aqueous-phase Si–O bond-breaking reaction between HF and Si(OH)₂F-OH, 3 additional explicit water molecules, 1 M etchant, associative mechanism by ωB97M-V/C-PCM//B3LYP-D4 (remark: this method missed its lab check) -> maximum Gibbs energy rise from the reactants or any minimum to a later transition state at 25 °C 47.1 kJ/mol, log10 of the reaction rate per bond in 1/s from the Eyring equation at 25 °C with 1 M etchant 4.5
Si–C cleavage reaction of Si(OH)₃-CH₂SiH₃ (a cluster modeling SiC or SiCO) with HF in water, 3 additional explicit waters, etchant concentration 1 mol/L, direct mechanism with no adduct formation, alternative to the lowest-energy path located by ωB97M-V/SMD//B3LYP-D4 (remark: this method missed its lab check) -> maximum Gibbs energy rise from the reactants or any minimum to a later transition state at 25 °C 165.9 kJ/mol
H₂O₂-mediated cleavage of the Zr–N bond in aqueous solution (O–O bond preserved, oxidised zirconium nitride surface modelled as a ZrF₃-NHZr(OH)₃ cluster), plus 3 explicit H2O, etchant conc. 1 M, route beginning with attachment of the incoming group to the metal by r²SCAN-D4/SMD//B3LYP-D4 (remark: this method missed its lab check; the metal has fewer neighbors than in many solids, so may react far more easily than its film; the metal may hold too few waters; ωB97M-V's barriers on metals are below measured ones; forms with a further bridge, which can be much lower, were left out) -> maximum Gibbs energy rise from the reactants or any minimum to a later transition state at 25 °C 45.8 kJ/mol, log10 of the reaction rate per bond in 1/s from the Eyring equation at 25 °C with 1 M etchant 4.8
OH⁻-induced splitting of Si(OSiH₃)₂(OH)-OSiH₃ (SiO₂ model cluster) at its Si–O bond under aqueous conditions, 3 additional explicit water molecules, 1 M etchant, associative mechanism by ωB97M-V/SMD//B3LYP-D4 (remark: this method missed its lab check) -> maximum Gibbs energy rise from the reactants or any minimum to a later transition state at 25 °C 71.8 kJ/mol, log10 of the reaction rate per bond in 1/s from the Eyring equation at 25 °C with 1 M etchant 0.2, log k2 (Eyring, per bond, k2 in M⁻¹ s⁻¹, 25 °C, infinite dilution) 4.4
the aqueous cleavage of the Si-O bond of SiH(OSiH3)2-OSiH3 (a cluster model of hydrogen silsesquioxane) by acid hydrolysis with H3O⁺, 3 further explicit waters, etchant at 1 mol/L, associative path by ωB97M-V/SMD//B3LYP-D4 (remark: this method missed its lab check; probably too high, as the hydronium must stay beside the bond) -> maximum Gibbs energy rise from the reactants or any minimum to a later transition state at 25 °C 89.9 kJ/mol, log10 of the reaction rate per bond in 1/s from the Eyring equation at 25 °C with 1 M etchant -3.0, log k2 (Eyring, per bond, k2 in M⁻¹ s⁻¹, 25 °C, infinite dilution) -3.0
aqueous cleavage of the Si-O bond of Si(OH)3-OC2H5 (a cluster model of deposited SiO2) by HF2⁻, 3 additional explicit water molecules, 1 M etchant, associative pathway, not the lowest path found by r²SCAN-D4/SMD//B3LYP-D4 (remark: this method missed its lab check) -> maximum Gibbs energy rise from the reactants or any minimum to a later transition state at 25 °C 45.2 kJ/mol
attack of aqueous F⁻, accompanied by NH₄⁺, that breaks the Si–Si bond of the Si cluster model Si(SiH₃)₂(OH)-SiH₃, associative route in 1 M pre-associated etchant with 3 extra explicit solvent waters by ωB97M-V/C-PCM//B3LYP-D4 (remark: this method missed its lab check) -> maximum Gibbs energy rise from the reactants or any minimum to a later transition state at 25 °C 62.8 kJ/mol, log10 of the reaction rate per bond in 1/s from the Eyring equation at 25 °C with the preassociated etchant complex at 1 M 1.8
HF₂⁻-induced splitting of Si(OSiH₃)(OH)₂-OH (SiO₂ model cluster) at its Si–O bond under aqueous conditions, 3 additional explicit water molecules, 1 M etchant, associative mechanism by r²SCAN-D4/SMD//B3LYP-D4 (remark: this method missed its lab check) -> maximum Gibbs energy rise from the reactants or any minimum to a later transition state at 25 °C 43.9 kJ/mol, log10 of the reaction rate per bond in 1/s from the Eyring equation at 25 °C with 1 M etchant 5.1
Si-H cleavage by HF₂⁻(aq) in SiH(SiH₃)₂-H (cluster model for Si), 6 additional explicit water molecules, 1 M etchant, associative mechanism by LC-ωPBE-D3(BJ)/SMD//B3LYP-D4 (remark: this method missed its lab check) -> maximum Gibbs energy rise from the reactants or any minimum to a later transition state at 25 °C 84.2 kJ/mol, log10 of the reaction rate per bond in 1/s from the Eyring equation at 25 °C with 1 M etchant -2.0
aqueous GaCl₂(H₂O)-NH₂ + HF reaction (Ga–N cleavage, GaN cluster model), plus 3 explicit H2O, etchant conc. 1 M, route beginning with attachment of the incoming group to the metal by ωB97M-V/C-PCM//B3LYP-D4 (remark: this method missed its lab check; the metal has fewer neighbors than in many solids, so may react far more easily than its film; the metal may hold too few waters; ωB97M-V's barriers on metals are below measured ones) -> maximum Gibbs energy rise from the reactants or any minimum to a later transition state at 25 °C 48.5 kJ/mol, log10 of the reaction rate per bond in 1/s from the Eyring equation at 25 °C with 1 M etchant 4.3
aqueous cleavage of the Si-H bond of Si(SiH3)(PH2)(OH)-H (a cluster model of silicon with phosphorus) by HF, 3 additional explicit water molecules, 1 M etchant, associative mechanism by ωB97M-V/SMD//B3LYP-D4 (remark: this method missed its lab check) -> maximum Gibbs energy rise from the reactants or any minimum to a later transition state at 25 °C 67.0 kJ/mol, log10 of the reaction rate per bond in 1/s from the Eyring equation at 25 °C with 1 M etchant 1.1, log k2 (Eyring, per bond, k2 in M⁻¹ s⁻¹, 25 °C, infinite dilution) 1.1
H₃O⁺-assisted cleavage of the Si–N bond by HF in water for the Si(NH₂)₃-NHSi(CH₃)₃ cluster model of SiCN, associative route in 1 M pre-associated etchant with 3 extra explicit solvent waters by ωB97M-V/C-PCM//B3LYP-D4 (remark: this method missed its lab check; probably overstates the barrier, as another protonated group would leave first; ωB97M-V's Si-N barriers are far below those from measured etch rates) -> maximum Gibbs energy rise from the reactants or any minimum to a later transition state at 25 °C 53.4 kJ/mol, log10 of the reaction rate per bond in 1/s from the Eyring equation at 25 °C with the preassociated etchant complex at 1 M 3.4
the aqueous oxidation of the Si-As bond of Si(OH)3-AsH2 (a cluster model of arsenic-doped silicon) by peracetic acid, 3 further explicit waters, etchant at 1 mol/L, multistep oxidation by r²SCAN-D4/SMD//B3LYP-D4 (remark: this method missed its lab check; B3LYP-D4 and ωB97M-V disagree, so the saddle may be misplaced) -> maximum Gibbs energy rise from the reactants or any minimum to a later transition state at 25 °C 39.8 kJ/mol, log10 of the reaction rate per bond in 1/s from the Eyring equation at 25 °C with 1 M etchant 5.8
hydrolytic Si–N scission mediated by aqueous H₃PO₄ in a Si(NH₂)₂(OH)-N(SiH₃)₂ cluster representing silicon nitride, 3 additional explicit water molecules, 1 M etchant, associative mechanism by PBE0-D3(BJ)/SMD//B3LYP-D4 (remark: this method missed its lab check; probably overstates the barrier, as another protonated group would leave first; ωB97M-V's Si-N barriers are far below those from measured etch rates) -> maximum Gibbs energy rise from the reactants or any minimum to a later transition state at 25 °C 64.1 kJ/mol, log10 of the reaction rate per bond in 1/s from the Eyring equation at 25 °C with 1 M etchant 1.6
SiHF₂-H + H₂O₂ reaction (Si–H oxidation, aqueous), reactants plus 3 explicit H2O, etchant conc. 1 M, multistep oxidative route by ωB97M-V/C-PCM//B3LYP-D4 (remark: this method missed its lab check) -> maximum Gibbs energy rise from the reactants or any minimum to a later transition state at 25 °C 88.1 kJ/mol, log10 of the reaction rate per bond in 1/s from the Eyring equation at 25 °C with 1 M etchant -2.6
aqueous-phase reaction of F⁻ with Si(SiH₃)₂(OH)-SiH₃ (Si cluster model) that breaks the Si-Si bond, 1 further explicit water, etchant at 1 mol/L, associative path by LC-ωPBE-D3(BJ)/SMD//B3LYP-D4 (remark: this method missed its lab check; B3LYP-D4 and ωB97M-V disagree, so the saddle may be misplaced; with so few waters the separated reactants lie too high, so the etchant seems too reactive) -> maximum Gibbs energy rise from the reactants or any minimum to a later transition state at 25 °C 52.1 kJ/mol, log10 of the reaction rate per bond in 1/s from the Eyring equation at 25 °C with 1 M etchant 3.7